Neutral v_P (site 1 of 2) in CdBaP2O7 in P-1 (44-atom supercell) was studied in LDA, where its calculated energy gap between occupied and unoccupied states equals 0.972 eV.

MgRhF6 in R-3 was studied in HSE06, where its calculated energy gap between occupied and unoccupied states equals 2.179 eV and its highest spin magnetic moment among all atomic sites equals 0.791 μ_B.

W4STe7 in P3m1 was studied in r2SCAN+rVV10, where its calculated energy gap between occupied and unoccupied states equals 0.140 eV.

Within LDA, Rh_Si in Bi2Si3O9 in P63/m (sublattice concentration 1/6) is found to have a calculated energy gap between occupied and unoccupied states of 0.412 eV.